Simulation summary

Ag3GeO4 in P-43n by r²SCAN → maximum local magnetic moment 0.16 μ_B, saturation magnetic polarisation Js 0.11 T, unsigned degree of spin polarisation at EF 79 %, E(lowest non-FM order) − E(FM) 10 meV per magnetic atom
Ti2TlOTe2 in P4/mmm by r²SCAN → maximum local magnetic moment 0.67 μ_B, saturation magnetic polarisation Js 0.00 T, unsigned degree of spin polarisation at EF 0.00 %, E(lowest non-FM order) − E(FM) -62 meV per magnetic atom
TiAl3N4 in Pmn2_1 by r²SCAN → maximum local magnetic moment 0.62 μ_B, saturation magnetic polarisation Js 0.00 T, E(lowest non-FM order) − E(FM) -7 meV per magnetic atom
HfCoLa2O6 in P2_1/c by r²SCAN+U → maximum local magnetic moment 2.57 μ_B, E(lowest non-FM order) − E(FM) -59 meV per magnetic atom
Co3As2O6 in Pbam by r²SCAN+U → maximum local magnetic moment 2.50 μ_B, saturation magnetic polarisation Js 0.00 T, E(lowest non-FM order) − E(FM) -18 meV per magnetic atom
WVC2 in P6_3/mmc by r²SCAN → maximum local magnetic moment 0.38 μ_B, saturation magnetic polarisation Js 0.02 T, unsigned degree of spin polarisation at EF 42 %
Hf3ScMnN5 in Cm by r²SCAN → maximum local magnetic moment 3.96 μ_B, saturation magnetic polarisation Js 0.00 T, unsigned degree of spin polarisation at EF 0.00 %, E(lowest non-FM order) − E(FM) -46.8 meV per magnetic atom
In17GdSiSe8S9 in R3m by r²SCAN+rVV10 (remark: the magnetic order is undecided) → maximum local magnetic moment 6.97 μ_B, saturation magnetic polarisation Js 0.07 T, E(lowest non-FM order) − E(FM) 0.0 meV per magnetic atom